Calculations on (cyclopentadienyl)trimethoxohafnium adsorbed on β-Si$_3$N$_4$(0001) with 6.0 × 10¹⁴ cm⁻² OH and 6.0 × 10¹⁴ cm⁻² NH (1.50 nm² cell, gas at 10 Pa) with transition-state theory on rev-vdW-DF2//r2SCAN+rVV10 (remark: not checked against measurements; the slab has a lower form) yield a log10 of the equilibrium fractional coverage by the intact molecule, ignoring reactions (250 °C) of -8.5. With transition-state theory on rev-vdW-DF2//r2SCAN+rVV10, we obtain for GeCl4 adsorbed on H-passivated Ge(100)-2×1 with each dimer atom bonded to one H (1.28 nm² cell, gas at 10 Pa) (remark: not checked against measurements) a log10 of the equilibrium fractional coverage by the intact molecule, ignoring reactions (250 °C) of -9.6. Calculations on RuO4 adsorbed on a full inhibitor layer of benzotriazole (bound by benzotriazole + OH* → C6H4N3* + H2O; 2.1 per nm²), less one molecule per cell, on a-SiO$_2$ with a surface OH coverage of 4.1 per nm² (1.45 nm² cell, gas at 10 Pa) with transition-state theory on r2SCAN+rVV10 (remark: not checked against measurements; one patch of a glass that a learned potential made; the reference layer relaxed to a lower form; the slab has a lower form; with estimated vibrations) yield a log10 of the equilibrium fractional coverage by the intact molecule, ignoring reactions (250 °C) of -7.5. With transition-state theory on r2SCAN+rVV10, we obtain for tetrakis(dimethylamido)molybdenum adsorbed on AlN(0001), with NH2 on three in four of the top Al atoms and NH3 on the rest (1.00 nm² cell, gas at 10 Pa) (remark: not checked against measurements; the polar slab has an unscreened field) a log10 of the equilibrium fractional coverage by the intact molecule, ignoring reactions (250 °C) of -7.8. With transition-state theory on rev-vdW-DF2//r2SCAN+rVV10, we obtain for tetrakis(dimethylamido)hafnium adsorbed on a full inhibitor layer of (dimethylamino)trimethylsilane (bound by SiMe3(NMe2) + H* → SiC3H9* + C2H7N; 3.4 per nm²) on a-TiO$_2$ with a surface OH coverage of 4.1 per nm² (1.46 nm² cell, gas at 10 Pa) (remark: not checked against measurements; one patch of a glass that a learned potential made; with estimated vibrations) a log10 of the equilibrium fractional coverage by the intact molecule, ignoring reactions (250 °C) of -10.6. Calculations on PCl3 adsorbed on H-passivated Si(100)-2×1 with each dimer atom bonded to one H (1.18 nm² cell, gas at 10 Pa) with transition-state theory on r2SCAN+rVV10 (remark: not checked against measurements) yield a log10 of the equilibrium fractional coverage by the intact molecule, ignoring reactions (250 °C) of -9.5. Calculations on Mo(CO)6 adsorbed on a full inhibitor layer of CF3COOH (bound by CF3COOH → C2OF3* + O* + ½ H2; 3.9 per nm²) on pristine Mo(110) (1.54 nm² cell, gas at 10 Pa) with transition-state theory on r2SCAN+rVV10 (remark: not checked against measurements; with estimated vibrations) yield a log10 of the equilibrium fractional coverage by the intact molecule, ignoring reactions (250 °C) of -7.1. With transition-state theory on rev-vdW-DF2//r2SCAN+rVV10, we obtain for trimethoxy(propyl)silane adsorbed on pristine Ru(0001) (1.01 nm² cell, gas at 10 Pa) (remark: this method missed its lab check on desorption) a log10 of the equilibrium fractional coverage by the intact molecule, ignoring reactions (250 °C) of -2.7. Calculations on tetrakis(dimethylamido)hafnium adsorbed on a full inhibitor layer of aniline (bound by aniline → C6H6N* + ½ H2; 4.5 per nm²) on TiN (100), bare (1.78 nm² cell, gas at 10 Pa) with transition-state theory on rev-vdW-DF2//r2SCAN+rVV10 (remark: not checked against measurements; its electronic state is in doubt; with estimated vibrations) yield a log10 of the equilibrium fractional coverage by the intact molecule, ignoring reactions (250 °C) of -10.5. Calculations on MoCl5 adsorbed on a full inhibitor layer of p-toluidine (bound by toluidine → C7H8N* + ½ H2; 2.0 per nm²), less one molecule per cell, on bare W(110) (1.48 nm² cell, gas at 10 Pa) with transition-state theory on optB88-vdW//r2SCAN+rVV10 (remark: not checked against measurements; with estimated vibrations) yield a log10 of the equilibrium fractional coverage by the intact molecule, ignoring reactions (400 °C) of 0.0. Calculations on (dimethylamino)trimethylsilane adsorbed on pristine Ir(111) (1.02 nm² cell, gas at 10 Pa) with transition-state theory on optB88-vdW//r2SCAN+rVV10 (remark: not checked against measurements) yield a log10 of the equilibrium fractional coverage by the intact molecule, ignoring reactions (250 °C) of -3.9. With transition-state theory on ωB97M-V//r2SCAN+rVV10, we obtain for HfI4 adsorbed on a full inhibitor layer of ethanol (bound by EtOH + OH* → C2H5O* + H2O; 5.9 per nm²), less one molecule per cell, on a-HfO$_2$ with a surface OH coverage of 6.7 per nm² (1.19 nm² cell, gas at 10 Pa) (remark: not checked against measurements; one patch of a glass that a learned potential made; with estimated vibrations) a log10 of the equilibrium fractional coverage by the intact molecule, ignoring reactions (250 °C) of -6.0. With transition-state theory on r2SCAN+rVV10, we obtain for Mo(CO)6 adsorbed on bare C54-TiSi$_2$(001) slab (1.57 nm² cell, gas at 10 Pa) (remark: not checked against measurements; includes a rearrangement of the surface; the adsorbed molecule has a nearly broken bond; the slab has a lower form) a log10 of the equilibrium fractional coverage by the intact molecule, ignoring reactions (250 °C) of 0.0. With transition-state theory on r2SCAN+rVV10, we obtain for tetrakis(dimethylamido)molybdenum adsorbed on pristine Co(0001) (0.84 nm² cell, gas at 10 Pa) (remark: crowded by its periodic images) a log10 of the equilibrium fractional coverage by the intact molecule, ignoring reactions (250 °C) of 0.0. Calculations on H2 adsorbed on a full inhibitor layer of bis(dimethylamino)dimethylsilane (bound by SiMe2(NMe2)2 + H* → SiC4H12N* + C2H7N; 3.1 per nm²) on amorphous Ta2O5 with 4.7 OH per nm² (1.27 nm² cell, gas at 10 Pa) with transition-state theory on HSE06-D3(BJ)//r2SCAN+rVV10 (remark: r2SCAN+rVV10 missed its lab check on layers' densities and losses; one patch of a glass that a learned potential made; the slab has a lower form) yield a log10 of the equilibrium fractional coverage by the intact molecule, ignoring reactions (250 °C) of -6.6. With transition-state theory on ωB97M-V//r2SCAN+rVV10, we obtain for GaCl3 adsorbed on a-Al$_2$O$_3$ with a surface OH coverage of 7.2 per nm² (1.11 nm² cell, gas at 10 Pa) (remark: not checked against measurements; includes a surface proton's move; one patch of a glass that a learned potential made; the slab has a lower form) a log10 of the equilibrium fractional coverage by the intact molecule, ignoring reactions (250 °C) of 0.0. Calculations on MoCl5 adsorbed on a full inhibitor layer of acetic acid (bound by AcOH + OH* → C2H3O2* + H2O; 4.5 per nm²) on hydroxylated monoclinic ZrO2(-111), with 4.5 bridging OH per nm² (1.33 nm² cell, gas at 10 Pa) with transition-state theory on r2SCAN+rVV10 (remark: not checked against measurements; with estimated vibrations) yield a log10 of the equilibrium fractional coverage by the intact molecule, ignoring reactions (400 °C) of -8.3. With transition-state theory on r2SCAN+rVV10, we obtain for tetrakis(dimethylamido)hafnium adsorbed on a full inhibitor layer of aniline (bound by aniline + OH* → C6H6N* + H2O; 3.8 per nm²), less one molecule per cell, on amorphous-like RuO$_2$ layer on Ru(0001) with 3.8 surface OH per nm² (modelling Ru's native oxide) (1.57 nm² cell, gas at 10 Pa) (remark: not checked against measurements; one patch of a glass that a learned potential made; with estimated vibrations) a log10 of the equilibrium fractional coverage by the intact molecule, ignoring reactions (250 °C) of -6.3.